{"compound": "WC-type tantalum carbide", "system": "S(C) defect, 1-in-18 replacement", "method": "MACE-MPA-0 (machine-learned potential)", "substitutional energy [eV]": -0.99}
{"compound": "spinel CdRh2O4", "method": "PBEsol", "birefringence (n_e − n_o)": 0.000}
{"compound": "ordered YSc0.5In0.5N2", "space_group": "Pmmm", "method": "SCAN", "calculated VBM–CBM gap [eV]": 1.04}
{"compound": "FeB-type hafnium monosilicide", "system": "(001) surface plane, 7.8 Å thick film", "method": "WC", "DOS within ~0.2 eV of E_F [states/eV per atom]": 0.763}